Computed values

Formula	Symmetry	Case	Functional	Remark	Result
PtRh₅Hf₂B	Cm, monoclinic	-	r²SCAN	-	incompressibility 234 GPa
Zn₂MgS₃	Imm2, orthorhombic	-	r2SCAN+rVV10	-	magnetization M 0.00 μ_B/atom
WTiO₅	Cm, monoclinic	-	r2SCAN+U	-	density 5.61 g/cm³; energy above the lowest-energy combination of other phases 100 meV/atom
Cu₃TaMg₂As₄	P-42m, tetragonal	-	HSEsol	-	electronic dielectric constant 8.99; minimum optical phonon frequency at q = 0 72 cm^-1; highest phonon frequency at Γ with the non-analytical term correction 316 cm^-1
ZnCo3S4	I-42m	-	r²SCAN	-	volume per atom 18.4 Å³/atom
CdSiO₃	C2/c, monoclinic	-	r²SCAN	-	incompressibility 87 GPa
wolframite-type TaScO₄	P2/c, monoclinic	-	r²SCAN	-	shear modulus G 79 GPa; elastic modulus 209 GPa
PdBa₂(100) surface	P4/mmm, tetragonal	-	GGA-PBEsol	-	vacuum work function 2.51 eV
SnTi₃O₈(010) surface	Immm, orthorhombic	-	r²SCAN	-	γ_surf 0.70 J m-2
MgMo2N3	P63/mmc	-	GGA-PBEsol	-	shear modulus G 187 GPa; elastic modulus 461 GPa
tetragonal BaO2	I4/mmm	-	HSE	-	computed minimum direct band gap 3.82 eV
SnPtSe(010) surface	Pca2₁, orthorhombic	-	r²SCAN	-	γ_surf 0.57 J m-2
CsGa5Sb6	P42/nnm	(001) surface	r2SCAN+rVV10	may be polar	γ_surf 0.70 J m-2
HgMg₃Po₄	P-43m, cubic	-	r2SCAN+rVV10	-	heat of formation -0.54 eV/atom
CrBe₂Te₃	P2/m, monoclinic	-	r²SCAN	-	volume per atom 24.9 Å³/atom
Sn₂Au₂TiCa	I-42d, tetragonal	-	r²SCAN	-	shear modulus G 43 GPa; elastic modulus 110 GPa